Q: What does transition-state theory on ωB97M-V//r2SCAN+rVV10 give for MoO2Cl2 adsorbed on a full inhibitor layer of trimethoxy(phenyl)silane (bound by SiPh(OMe)3 + H* → SiC8H11O2* + CH4O; 2.1 per nm²), less one molecule per cell, on amorphous SiO2 surface bearing 4.1 OH groups per nm² (1.45 nm² cell, gas at 10 Pa) (remark: not checked against measurements; one patch of a glass that a learned potential made; the reference layer relaxed to a lower form; the slab has a lower form; with estimated vibrations)?
A: The log10 θ_mol,eq (fractional, non-reactive) at 400 °C is -6.0.